Simulation summary

1. Ga₂Al₂AsP₃ (Fmm2, No. 42), uniaxially strained by +2% along [010], zero transverse strain: PBE mean nearest-neighbor separation 2.407 Å, distance from gallium to the closest atom in its first coordination shell 2.397 Å, distance from Ga to its farthest first-shell neighbor 2.475 Å
2. GeC (P6₃mc, No. 186), in the unit cell of SiC: PBEsol mean nearest-neighbor separation 1.886 Å, ⟨d⟩ from the Ge site to its 4 NNs 1.888 Å
3. CsLuS₂O₈ (C2/m, No. 12), +1.5% (100) biaxial strain, out-of-plane dimension fixed: PBE mean nearest-neighbor separation 1.697 Å, distance from cesium to the closest atom in its first coordination shell 3.365 Å, distance from Cs to its farthest first-shell neighbor 3.691 Å
4. TaW₂N₃ (Amm2, No. 38), +3% (100) biaxial strain, out-of-plane dimension fixed: PBEsol mean nearest-neighbor separation 2.227 Å, distance from tantalum to the closest atom in its first coordination shell 2.236 Å, distance from Ta to its farthest first-shell neighbor 2.245 Å
5. MnP-type NiSi (Pnma, No. 62), +2% (001) biaxial strain, out-of-plane dimension fixed: PBE mean nearest-neighbor separation 2.312 Å, distance from silicon to the closest atom in its first coordination shell 2.312 Å, distance from Si to its farthest first-shell neighbor 2.739 Å
6. Cs₄PbBr₆ (R3̄c, No. 167), in the unit cell of Cs₄PbI₆: PBE mean nearest-neighbor separation 3.374 Å, mean first-shell distance ⟨R⟩ for the Br site 3.096 Å
7. TaVO₅ (Pm, No. 6), in the unit cell of TaNbO₅: LDA (remark: doubtful) mean nearest-neighbor separation 1.858 Å
8. Ti₃Ta₃C₄N₂ (P4mm, No. 99), under +1.2% shear between [110] and [001]: PBE mean nearest-neighbor separation 2.177 Å, distance from titanium to the closest atom in its first coordination shell 2.163 Å, distance from Ti to its farthest first-shell neighbor 2.198 Å
9. SnWO₅ (Pmc2₁, No. 26), +3% (100) biaxial strain, out-of-plane dimension fixed: PBEsol mean nearest-neighbor separation 1.862 Å, distance from O to its farthest first-shell neighbor 2.051 Å
10. Li₄TiO₄ (Cmcm, No. 63), uniaxially strained by +1% along [001], zero transverse strain: PBE mean nearest-neighbor separation 1.899 Å, distance from titanium to the closest atom in its first coordination shell 1.838 Å, distance from Ti to its farthest first-shell neighbor 1.844 Å
11. MgNi₂P (Pnma, No. 62), uniaxially strained by +1% along [001], zero transverse strain: PBEsol mean nearest-neighbor separation 2.325 Å, distance from nickel to the closest atom in its first coordination shell 2.231 Å, distance from Ni to its farthest first-shell neighbor 2.842 Å
12. TaGe₂ (P6₂22, No. 180), +2.25% (0001) biaxial strain, out-of-plane dimension fixed: PBEsol mean nearest-neighbor separation 2.673 Å, distance from germanium to the closest atom in its first coordination shell 2.668 Å, distance from Ge to its farthest first-shell neighbor 2.937 Å
13. CrGaS₂Cl₂, ultrathin sheet: PBEsol mean nearest-neighbor separation 2.377 Å, geometric thickness (center to center of the outermost atoms) 5.367 Å, a 3.417 Å, cell length b 4.784 Å, ⟨d⟩ from the Cl site to its 2 NNs 2.373 Å
14. MoSe₂, ultrathin sheet: LDA mean nearest-neighbor separation 2.505 Å, geometric thickness (center to center of the outermost atoms) 3.321 Å, a 3.249 Å, ⟨d⟩ from the Se site to its 3 NNs 2.505 Å
15. MgTiInC (P6̄m2, No. 187), in the unit cell of MgZrInC: r2SCAN mean nearest-neighbor separation 2.476 Å, ⟨d⟩ from the Ti site to its 3 NNs 2.134 Å
16. Co₂SnSi (Imm2, No. 44), -3% (100) biaxial strain, out-of-plane dimension fixed: PBE mean nearest-neighbor separation 2.368 Å, distance from tin to the closest atom in its first coordination shell 2.449 Å, distance from Sn to its farthest first-shell neighbor 2.628 Å
17. PdAl₂Si₂ (P3̄m1, No. 164), in the unit cell of PdAl₂Ge₂: LDA mean nearest-neighbor separation 2.583 Å, ⟨d⟩ from the Si site to its 7 NNs 2.716 Å
18. HfMoO5 (Pm), +1.5% biaxial strain in the (001) plane, other dimensions held: PBEsol mean nearest-neighbor separation 1.885 Å, distance from oxygen to the closest atom in its first coordination shell 1.773 Å, distance from O to its farthest first-shell neighbor 2.182 Å
19. MgAgP (Pnma, No. 62), +3% (001) biaxial strain, out-of-plane dimension fixed: PBE mean nearest-neighbor separation 2.603 Å, distance from phosphorus to the closest atom in its first coordination shell 2.576 Å, distance from P to its farthest first-shell neighbor 3.109 Å
20. BiSb3Te6 (R3m), -4.5% biaxial strain in the (0001) plane, other dimensions held: PBE+D3(BJ) mean nearest-neighbor separation 2.992 Å, distance from bismuth to the closest atom in its first coordination shell 3.015 Å, distance from Bi to its farthest first-shell neighbor 3.163 Å
21. ZrRuSi (P6̄2m, No. 189), under +2.25% shear between [11̄00] and [112̄0]: PBEsol mean nearest-neighbor separation 2.556 Å, distance from zirconium to the closest atom in its first coordination shell 2.705 Å, distance from Zr to its farthest first-shell neighbor 3.048 Å
22. SnGeSi₄ (P1̄, No. 2), uniaxially strained by -1.5% along [010], zero transverse strain: PBEsol mean nearest-neighbor separation 2.379 Å, distance from germanium to the closest atom in its first coordination shell 2.376 Å, distance from Ge to its farthest first-shell neighbor 2.624 Å
23. Ta5P6 (P63/mcm), +3% uniaxial strain along [11-20], other dimensions held: PBE mean nearest-neighbor separation 2.524 Å, distance from tantalum to the closest atom in its first coordination shell 2.520 Å, distance from Ta to its farthest first-shell neighbor 2.610 Å
24. PbSrZr₂O₆ (Fm3̄m, No. 225), in the unit cell of PbSrTi₂O₆: PBEsol mean nearest-neighbor separation 2.115 Å, ⟨d⟩ from the Zr site to its 6 NNs 1.953 Å